## Si-C scission in Si(OH)3-CH2F by H3O⁺-mediated hydrolysis in water, modelling a low-k film before or after plasma exposure, plus 3 explicit H2O, etchant conc. 1 M, proceeding associatively
r²SCAN-D4/SMD//B3LYP-D4 results
remark: this method missed its lab check; probably too high, as the hydronium must stay beside the bond
ΔG of the reactant complex vs. separated reactants (25 °C): 23.0 kJ/mol
Gibbs free energy of the first transition state (Si-O bond formation) relative to the separated reactants at 25 °C: 61.3 kJ/mol
Gibbs free energy change for forming the intermediate adduct from the separated reactants at 25 °C: 54.4 kJ/mol
G(TS2) − ΣG(isolated reactants) for Si–C breaking with 2 H transfers at 25 °C: 176.3 kJ/mol
Gibbs free energy of the product complex relative to the separated reactants at 25 °C: -77.1 kJ/mol

## aqueous cleavage of the Si-N bond of Si(OPO(OH)2)(OH)2-NHSiH3 (a cluster model of nitride in phosphoric acid) by water (helped by NH3), plus 3 explicit H2O, etchant conc. 1 M, proceeding associatively
ωB97M-V/C-PCM//B3LYP-D4 results
remark: this method missed its lab check
ΔG of the reactant complex vs. separated reactants (25 °C): -46.2 kJ/mol
free energy of TS1 (Si–O formation with H transfer) relative to the isolated reactants at 25 °C: 16.6 kJ/mol
Gibbs free energy change for forming the intermediate adduct from the separated reactants at 25 °C: -37.6 kJ/mol
G(TS2) − G(separated reactants) for the Si–N bond-breaking step at 25 °C: -38.3 kJ/mol
Gibbs free energy of the product complex relative to the separated reactants at 25 °C: -74.7 kJ/mol

## H3PO4-assisted SiF3-NHSi(OH)3 + H2O reaction (aqueous Si–N cleavage, silicon nitride cluster model), plus 3 explicit H2O, etchant conc. 1 M, proceeding associatively
PBE0-D3(BJ)/SMD//B3LYP-D4 results
remark: this method missed its lab check
ΔG of the reactant complex vs. separated reactants (25 °C): 10.5 kJ/mol
Gibbs free energy of the first transition state (Si-O bond formation) relative to the separated reactants at 25 °C: 26.4 kJ/mol
ΔG(INT1, adduct) at 25 °C relative to separated reactants: 5.4 kJ/mol
free energy of the hydrogen-transfer transition state TS2 with respect to the isolated reactants at 25 °C: 19.7 kJ/mol
G(INT2, adduct) − G(separated reactants) at 25 °C: -16.7 kJ/mol
free energy of the Si–O bond-forming transition state TS3 relative to the isolated reactants at 25 °C: 3.7 kJ/mol

## cleavage of the In–N bond by HCl in water for the InCl2(H2O)-NHIn(OH)2(H2O) cluster model of InN, 1 M pre-complexed etchant, +3 explicit H2O, new metal-ligand bond forms first
r²SCAN-D4/SMD//B3LYP-D4 results
remark: this method missed its lab check; includes the metal's uptake of water; the metal may hold too few waters; forms with a further bridge, which can be much lower, were left out
ΔG of the reactant complex vs. separated reactants (25 °C): -74.5 kJ/mol
Gibbs free energy of the first transition state (In-Cl bond formation) relative to the separated reactants at 25 °C: -56.8 kJ/mol
free energy at 25 °C of the intermediate with the bond unbroken and a new non-aqua ligand on the metal centre, relative to the isolated reactants: -76.9 kJ/mol
Gibbs free energy of TS2 (In–N bond cleavage with 2 H transfers) relative to the separated reactants at 25 °C: -16.8 kJ/mol
Gibbs free energy of the product complex relative to the separated reactants at 25 °C: -97.0 kJ/mol

## aqueous F⁻ attack on the Si-H bond of Si(SiH3)2(OH)-H, a cluster model of silicon, in the presence of NH4⁺, 3 more waters included explicitly, 1 mol dm⁻³ etchant with its components already associated, proceeds associatively
ωB97M-V/C-PCM//B3LYP-D4 results
remark: this method missed its lab check
ΔG of the reactant complex vs. separated reactants (25 °C): 18.0 kJ/mol
Gibbs free energy of the first transition state (Si-F bond formation) relative to the separated reactants at 25 °C: 35.8 kJ/mol
Gibbs free energy change for forming the intermediate adduct from the separated reactants at 25 °C: 33.6 kJ/mol
ΔG‡ of TS2 (Si–H scission with H transfer, 25 °C) measured from the separated reactants: 66.6 kJ/mol
Gibbs free energy of the product complex relative to the separated reactants at 25 °C: -52.0 kJ/mol

## aqueous oxidation of the Si-C bond in Si(OH)2F-CH2SiH3, a cluster model of SiC or SiCO, by H2O2, explicit solvation by 3 extra waters, 1 molar etchant, oxidation in more than one elementary step
LC-ωPBE-D3(BJ)/SMD//B3LYP-D4 results
remark: this method missed its lab check
ΔG of the reactant complex vs. separated reactants (25 °C): 25.1 kJ/mol
Gibbs free energy change for forming the intermediate adduct from the separated reactants at 25 °C: 69.0 kJ/mol
ΔG‡_TS2 vs. infinitely separated reactants, C-O formation, Si-C and O-O scission, H transfer, 25 °C: 167.9 kJ/mol
Gibbs free energy of the product complex relative to the separated reactants at 25 °C: -289.5 kJ/mol

## the aqueous cleavage of the Si-Si bond of SiH(SiH3)2-SiH3 (a cluster model of silicon) by F⁻, 3 further explicit waters, etchant at 1 mol/L, associative path
r²SCAN-D4/SMD//B3LYP-D4 results
remark: this method missed its lab check
ΔG of the reactant complex vs. separated reactants (25 °C): 31.1 kJ/mol
ΔG(INT1, adduct) at 25 °C relative to separated reactants: 60.3 kJ/mol
relative free energy of the bond-cleaved second intermediate bearing a new group on its center (25 °C, sum of isolated reactants set to zero): 115.2 kJ/mol
ΔG‡ of TS3 for Si–O formation with H transfer at 25 °C, measured from the separated reactants: 109.9 kJ/mol
Gibbs free energy of the product complex relative to the separated reactants at 25 °C: 0.2 kJ/mol

## the aqueous oxidation of the Si-Si bond of SiH3-SiH3 (a cluster model of silicon) by H2O2, 2 further explicit waters, etchant at 1 mol/L, multistep oxidation
LC-ωPBE-D3(BJ)/SMD//B3LYP-D4 results
remark: this method missed its lab check
ΔG of the reactant complex vs. separated reactants (25 °C): 28.9 kJ/mol
Gibbs free energy of the first transition state (Si-O bond formation) relative to the separated reactants at 25 °C: 123.2 kJ/mol
Gibbs free energy of the intermediate (bond intact) relative to the separated reactants at 25 °C: 117.5 kJ/mol
G_rel of TS2 (Si–O formation, Si–Si and O–O scission, 25 °C, zero at isolated reactants): 132.2 kJ/mol
Gibbs free energy of the product complex relative to the separated reactants at 25 °C: -468.8 kJ/mol

## HF2⁻/NH4⁺-driven aqueous cleavage of the Si-O bond in the SiO_xN_y model cluster Si(NH2)3-OSiH3, 3 more waters included explicitly, 1 mol dm⁻³ etchant with its components already associated, proceeds associatively
ωB97M-V/C-PCM//B3LYP-D4 results
remark: this method missed its lab check
ΔG of the reactant complex vs. separated reactants (25 °C): 27.9 kJ/mol
Gibbs free energy of the first transition state (Si-F bond formation) relative to the separated reactants at 25 °C: 38.7 kJ/mol
ΔG(INT1, adduct) at 25 °C relative to separated reactants: -30.9 kJ/mol
free energy of the hydrogen-transfer transition state TS2 with respect to the isolated reactants at 25 °C: -16.5 kJ/mol
G(INT2, adduct) − G(separated reactants) at 25 °C: -17.4 kJ/mol
ΔG‡ of TS3 for Si–O formation with H transfer at 25 °C, measured from the separated reactants: 17.8 kJ/mol

## cleavage of the B–O bond of [BF3-OSiH3]⁻ (a cluster model for borosilicate glass) by OH⁻ in water, 3 extra explicit H2O, [etchant] = 1 M, direct route, no adduct
LC-ωPBE-D3(BJ)/SMD//B3LYP-D4 results
remark: this method missed its lab check; continuum solvation is poor at so high a charge
ΔG of the reactant complex vs. separated reactants (25 °C): 39.5 kJ/mol
free energy of the activated complex relative to the isolated reactants, new B-O bond forming as an old B-O bond breaks with H transfer, 25 °C: 210.3 kJ/mol
Gibbs free energy of the product complex relative to the separated reactants at 25 °C: 10.6 kJ/mol

## aqueous-phase oxidation of GeH3-SiH3 (a model cluster for SiGe) with H2SO5 at the Ge-Si bond, 3 additional explicit water molecules, 1 M preassociated etchant, single-step oxidation
r²SCAN-D4/SMD//B3LYP-D4 results
remark: this method missed its lab check
ΔG of the reactant complex vs. separated reactants (25 °C): 30.5 kJ/mol
free-energy barrier relative to infinitely separated reactants, Ge-O forms, Si-O forms, Ge-Si breaks, O-O breaks, 2 H transfers, 25 °C: 87.9 kJ/mol
Gibbs free energy of the product complex relative to the separated reactants at 25 °C: -411.2 kJ/mol

## oxalic-acid-induced rupture of the Al-O linkage in the Al(OH)2(H2O)-OAl(OH)2(H2O) cluster (a model of Al2O3) in aqueous solution, with 3 extra explicit water molecules and 1 M etchant, route where the new group first attaches to the metal
r²SCAN-D4/SMD//B3LYP-D4 results
remark: this method missed its lab check; includes the metal's uptake of water; the metal may hold too few waters; forms with a further bridge, which can be much lower, were left out
ΔG of the reactant complex vs. separated reactants (25 °C): -60.2 kJ/mol
Gibbs free energy of the first transition state (Al-O bond formation) relative to the separated reactants at 25 °C: -24.0 kJ/mol
Gibbs free energy of the first intermediate (bond intact, new non-water ligand on the metal) relative to the separated reactants at 25 °C: -66.4 kJ/mol
ΔG‡(TS2) with respect to the separated reactants for Al–O bond formation at 25 °C: -40.8 kJ/mol

## NH2O⁻-induced rupture of the Si–H bond of SiF3-H in aqueous media, plus 3 explicit H2O, etchant conc. 1 M, proceeding associatively
ωB97M-V/C-PCM//B3LYP-D4 results
remark: this method missed its lab check
ΔG of the reactant complex vs. separated reactants (25 °C): 37.4 kJ/mol
ΔG(INT1, adduct) at 25 °C relative to separated reactants: -79.5 kJ/mol
ΔG‡(TS2) with respect to the separated reactants for Si–O bond formation at 25 °C: -60.8 kJ/mol
G(INT2, adduct) − G(separated reactants) at 25 °C: -60.7 kJ/mol
ΔG‡ for H transfer via TS3 measured from the separated reactants at 25 °C: -57.2 kJ/mol
Gibbs free energy of the third intermediate (adduct) relative to the separated reactants at 25 °C: -75.2 kJ/mol

## the aqueous oxidation of the Ge-H bond of GeH3-H by H2O2 with F⁻, 3 further explicit waters, etchant at 1 mol/L, its parts already together, one-step oxidation
ωB97M-V/C-PCM//B3LYP-D4 results
remark: this method missed its lab check
ΔG of the reactant complex vs. separated reactants (25 °C): 27.6 kJ/mol
Gibbs free energy of the product complex relative to the separated reactants at 25 °C: -332.4 kJ/mol

## the aqueous cleavage of the Si-O bond of SiF3-OPO(OH)2 (a cluster model of phosphosilicate glass) by HF2⁻, 3 further explicit waters, etchant at 1 mol/L, associative path
ωB97M-V/C-PCM//B3LYP-D4 results
remark: this method missed its lab check
ΔG of the reactant complex vs. separated reactants (25 °C): -15.7 kJ/mol

## cleavage of the Al–N bond by HCl in water for the AlCl2(H2O)-NHAl(OH)2(H2O) cluster model of AlN, 1 M pre-complexed etchant, +3 explicit H2O, new metal-ligand bond forms first
ωB97M-V/C-PCM//B3LYP-D4 results
remark: this method missed its lab check; a structure keeps a stray imaginary mode; includes the metal's uptake of water; the metal may hold too few waters; forms with a further bridge, which can be much lower, were left out
ΔG of the reactant complex vs. separated reactants (25 °C): -49.9 kJ/mol

## Si–H bond scission by HF(aq) in the SiH(SiH3)2–H cluster model of Si, no further explicit waters, etchant at 1 mol/L, direct path with no adduct
ωB97M-V/C-PCM//B3LYP-D4 results
remark: this method missed its lab check
ΔG of the reactant complex vs. separated reactants (25 °C): 22.4 kJ/mol
Gibbs free energy of activation for Si–F bond formation, Si–H bond cleavage and H transfer at 25 °C relative to the separated reactants: 172.4 kJ/mol
Gibbs free energy of the product complex relative to the separated reactants at 25 °C: -63.0 kJ/mol

## reaction of the MoO3 model cluster MoO2(OH)-OMoO2OH with HF2⁻ and NH4⁺ in water that breaks the Mo–O bond, 1 M pre-complexed etchant, +3 explicit H2O, new metal-ligand bond forms first
ωB97M-V/SMD//B3LYP-D4 results
remark: this method missed its lab check; includes the metal's uptake of water; the metal may hold too few waters; forms with a further bridge, which can be much lower, were left out
ΔG of the reactant complex vs. separated reactants (25 °C): 2.3 kJ/mol
free energy at 25 °C of the intermediate with the bond unbroken and a new non-aqua ligand on the metal centre, relative to the isolated reactants: -29.5 kJ/mol
Gibbs free energy of the product complex relative to the separated reactants at 25 °C: -4.4 kJ/mol

## oxidative attack of aqueous H2O2, accompanied by the F⁻ ion, on the Si–Ge bond of the SiGe model cluster Si(GeH3)2(OH)-GeH3, 3 more explicit waters, c(etchant) = 1 mol/L, etchant preassembled, oxidation in multiple steps
ωB97M-V/C-PCM//B3LYP-D4 results
remark: this method missed its lab check
ΔG of the reactant complex vs. separated reactants (25 °C): 14.2 kJ/mol
free energy of TS1 (Si–O formation with H transfer) relative to the isolated reactants at 25 °C: 48.8 kJ/mol
Gibbs free energy change for forming the intermediate adduct from the separated reactants at 25 °C: 39.5 kJ/mol
relative Gibbs energy of TS2 at 25 °C (forming Ge–O, breaking Si–Ge and O–O, transferring H, separated reactants = 0): 65.9 kJ/mol
Gibbs free energy of the product complex relative to the separated reactants at 25 °C: -426.1 kJ/mol

## reaction of the OH⁻ anion with MoO2(OH)–OMoO2OH (model compound for MoO3) that cleaves the Mo–O linkage in water, no added explicit waters, c(etchant) = 1 mol dm⁻³, via hydrolysis
ωB97M-V/SMD//B3LYP-D4 results
remark: this method missed its lab check; includes the metal's uptake of water; the metal may hold too few waters; with so few waters the separated reactants lie too high, so the etchant seems too reactive; forms with a further bridge, which can be much lower, were left out
ΔG of the reactant complex vs. separated reactants (25 °C): -138.2 kJ/mol
ΔG(separated reactants → TS) at 25 °C for Mo–O rupture: -118.9 kJ/mol
Gibbs free energy of the product complex relative to the separated reactants at 25 °C: -119.1 kJ/mol

## Si–C bond oxidation by H2O2 in aqueous solution for the Si(OH)F2-CH3 cluster model of low-k organosilicate glass, explicit solvation by 3 extra waters, 1 molar etchant, oxidation in more than one elementary step
DLPNO-CCSD(T)/CBS//B3LYP-D4 plus ωB97M-V/SMD solvation results
remark: this method missed its lab check
ΔG of the reactant complex vs. separated reactants (25 °C): 27.8 kJ/mol
Gibbs free energy change for forming the intermediate adduct from the separated reactants at 25 °C: 69.9 kJ/mol
ΔG‡_TS2 vs. infinitely separated reactants, C-O formation, Si-C and O-O scission, H transfer, 25 °C: 142.6 kJ/mol
Gibbs free energy of the product complex relative to the separated reactants at 25 °C: -316.4 kJ/mol

## Si-N bond scission by aqueous HF in Si(OH)3-NHSiH3 (a model cluster for Si3N4), no additional explicit H2O molecules, 1 mol/L etchant, associative route
PBE0-D3(BJ)/SMD//B3LYP-D4 results
remark: this method missed its lab check
ΔG of the reactant complex vs. separated reactants (25 °C): 2.2 kJ/mol
free energy of TS1 (Si–F formation with H transfer) relative to the isolated reactants at 25 °C: 50.6 kJ/mol
Gibbs free energy change for forming the intermediate adduct from the separated reactants at 25 °C: -37.5 kJ/mol
G(TS2) − G(separated reactants) for the Si–N bond-breaking step at 25 °C: -25.5 kJ/mol
Gibbs free energy of the product complex relative to the separated reactants at 25 °C: -60.5 kJ/mol

## F⁻-induced scission of the Zr–O bond of Zr(OSiH3)2(OH)-OSiH3 (a model cluster for Zr silicate) in water, with 3 extra explicit water molecules and 1 M etchant, route where the new group first attaches to the metal
ωB97M-V/C-PCM//B3LYP-D4 results
remark: this method missed its lab check; includes the metal's uptake of water; the metal may hold too few waters; forms with a further bridge, which can be much lower, were left out
ΔG of the reactant complex vs. separated reactants (25 °C): -51.7 kJ/mol
Gibbs free energy of the first transition state (Zr-F bond formation) relative to the separated reactants at 25 °C: -21.4 kJ/mol
Gibbs free energy of the first intermediate (bond intact, new non-water ligand on the metal) relative to the separated reactants at 25 °C: -89.9 kJ/mol
G_rel of the 2nd TS (2 H transfers, T = 25 °C, zero at isolated reactants): -45.7 kJ/mol
Gibbs free energy change at 25 °C from the separated reactants to the second intermediate, with the bond intact and a new non-water ligand on the metal center: -60.0 kJ/mol
Gibbs free energy change from the isolated reactants to transition state 3 (zirconium–oxygen bond scission) at 25 °C: -23.7 kJ/mol

## aqueous oxidation of the Si-Sb bond of SiH2(OH)-SbH2 (a cluster model of antimony-doped silicon) by H2O2 with HF, 3 additional explicit water molecules, 1 M preassociated etchant, single-step oxidation
LC-ωPBE-D3(BJ)/SMD//B3LYP-D4 results
remark: this method missed its lab check
ΔG of the reactant complex vs. separated reactants (25 °C): 17.4 kJ/mol
free-energy barrier relative to infinitely separated reactants, Si-O forms, Sb-O forms, Si-Sb breaks, O-O breaks, 3 H transfers, 25 °C: 103.3 kJ/mol
Gibbs free energy of the product complex relative to the separated reactants at 25 °C: -427.1 kJ/mol

## cleavage of the Al–N bond by HCl in water for the Al(NH2)2(NH3)-NHAl(NH2)2(NH3) cluster model of AlN, with 3 extra waters treated explicitly, 1 mol L⁻¹ preassembled etchant, direct pathway involving no adduct
r²SCAN-D4/SMD//B3LYP-D4 results
remark: this method missed its lab check; includes the metal's uptake of water; the metal may hold too few waters; forms with a further bridge, which can be much lower, were left out
ΔG of the reactant complex vs. separated reactants (25 °C): -314.1 kJ/mol
free-energy barrier from the separated reactants for Al–Cl bond formation and Al–N bond cleavage at 25 °C: -210.4 kJ/mol
Gibbs free energy of the product complex relative to the separated reactants at 25 °C: -271.7 kJ/mol

## aqueous Si-Si bond oxidation reaction SiH2(SiH3)-SiH3 + H2O2 (cluster model of silicon), explicit solvation by 6 extra waters, 1 molar etchant, oxidation in more than one elementary step
PBE0-D3(BJ)/SMD//B3LYP-D4 results
remark: this method missed its lab check
ΔG of the reactant complex vs. separated reactants (25 °C): 28.1 kJ/mol
Gibbs free energy of the first transition state (Si-O bond formation) relative to the separated reactants at 25 °C: 87.1 kJ/mol
Gibbs free energy of the intermediate (bond intact) relative to the separated reactants at 25 °C: 85.4 kJ/mol
ΔG(TS2) vs. separated reactants (Si–O formation, Si–Si and O–O scission, H transfer, 25 °C): 107.2 kJ/mol
Gibbs free energy of the product complex relative to the separated reactants at 25 °C: -434.1 kJ/mol

## aqueous-phase oxidation of Si(GeH3)(OH)2-GeH3 (a model cluster for SiGe) with H2O2 at the Si-Ge bond, explicit solvation by 4 extra waters, 1 molar etchant, oxidation in more than one elementary step
LC-ωPBE-D3(BJ)/SMD//B3LYP-D4 results
remark: this method missed its lab check
ΔG of the reactant complex vs. separated reactants (25 °C): 14.7 kJ/mol
free energy of TS1 (Si–O formation with H transfer) relative to the isolated reactants at 25 °C: 69.8 kJ/mol
Gibbs free energy change for forming the intermediate adduct from the separated reactants at 25 °C: 67.5 kJ/mol
Gibbs energy of the second transition state relative to the separated reactants, Ge-O forms, Si-Ge breaks, O-O breaks and 2 H transfers, 25 °C: 99.9 kJ/mol
Gibbs free energy of the product complex relative to the separated reactants at 25 °C: -448.4 kJ/mol

## Si–Si bond rupture in aqueous medium with HF2⁻ as the etching species (silicon represented by the cluster Si(SiH3)F2–SiH3), plus 2 explicit H2O, etchant conc. 1 M, proceeding associatively
PBE0-D3(BJ)/SMD//B3LYP-D4 results
remark: this method missed its lab check
ΔG of the reactant complex vs. separated reactants (25 °C): 28.0 kJ/mol
ΔG(INT1, adduct) at 25 °C relative to separated reactants: 2.5 kJ/mol
G(TS2) − G(separated reactants) for the Si–Si bond-breaking step at 25 °C: 64.8 kJ/mol
relative free energy of the bond-cleaved second intermediate bearing a new group on its center (25 °C, sum of isolated reactants set to zero): 61.9 kJ/mol
Gibbs free energy of the product complex relative to the separated reactants at 25 °C: -112.6 kJ/mol

## cleavage of the Sc–N bond by H3PO4 in water for the Sc(OH)2(H2O)-NHSc(OH)2(H2O) cluster model of ScN, with 3 extra explicit water molecules and 1 M etchant, route where the new group first attaches to the metal
r²SCAN-D4/SMD//B3LYP-D4 results
remark: this method missed its lab check; includes the metal's uptake of water; the metal may hold too few waters; forms with a further bridge, which can be much lower, were left out
ΔG of the reactant complex vs. separated reactants (25 °C): -121.0 kJ/mol
free energy at 25 °C of the intermediate with the bond unbroken and a new non-aqua ligand on the metal centre, relative to the isolated reactants: -157.3 kJ/mol
G_rel of transition state 2 (H transfer and Sc–N bond rupture, 25 °C, zero at the isolated reactants): -102.6 kJ/mol

## aqueous reaction of two HF cleaving the Si-C bond of the SiC-or-SiCO cluster model SiF3-CH2SiH3, 3 more waters included explicitly, 1 mol dm⁻³ etchant with its components already associated, proceeds associatively
LC-ωPBE-D3(BJ)/SMD//B3LYP-D4 results
remark: this method missed its lab check
ΔG of the reactant complex vs. separated reactants (25 °C): 28.7 kJ/mol
free energy of TS1 (Si–F formation with H transfer) relative to the isolated reactants at 25 °C: 45.4 kJ/mol
Gibbs free energy change for forming the intermediate adduct from the separated reactants at 25 °C: 33.8 kJ/mol
Gibbs energy of TS II relative to the separated reactants, Si–F bond formation, Si–C bond cleavage and H transfer, 25 °C: 142.7 kJ/mol
Gibbs free energy of the product complex relative to the separated reactants at 25 °C: -75.4 kJ/mol

## Si(OH)2F–OSi(OH)3 + H3O⁺(aq) (Si–O acid hydrolysis, SiO2 cluster model), 1 explicit waters beyond the reactants, c(etchant) = 1 mol/L, associative
ωB97M-V/C-PCM//B3LYP-D4 results
remark: this method missed its lab check; with so few waters the separated reactants lie too high, so the etchant seems too reactive
ΔG of the reactant complex vs. separated reactants (25 °C): 25.1 kJ/mol
Gibbs free energy of the first transition state (Si-O bond formation) relative to the separated reactants at 25 °C: 56.8 kJ/mol
ΔG(INT1, adduct) at 25 °C relative to separated reactants: 56.8 kJ/mol
free energy of the hydrogen-transfer transition state TS2 with respect to the isolated reactants at 25 °C: 87.2 kJ/mol
G(INT2, adduct) − G(separated reactants) at 25 °C: 81.6 kJ/mol
ΔG‡ for H transfer via TS3 measured from the separated reactants at 25 °C: 86.3 kJ/mol

## cleavage of the Y–O bond by H3PO4 in water for the Y(OH)F(H2O)-OY(OH)2(H2O) cluster model of Y2O3, with 3 extra explicit water molecules and 1 M etchant, route where the new group first attaches to the metal
ωB97M-V/SMD//B3LYP-D4 results
remark: this method missed its lab check; includes the metal's uptake of water; the metal may hold too few waters; forms with a further bridge, which can be much lower, were left out
ΔG of the reactant complex vs. separated reactants (25 °C): -142.2 kJ/mol
Gibbs free energy of the first transition state (Y-O bond formation) relative to the separated reactants at 25 °C: -136.4 kJ/mol
Gibbs free energy of the first intermediate (bond intact, new non-water ligand on the metal) relative to the separated reactants at 25 °C: -179.3 kJ/mol
ΔG‡(TS2) with respect to the separated reactants for Y–O bond formation at 25 °C: -170.7 kJ/mol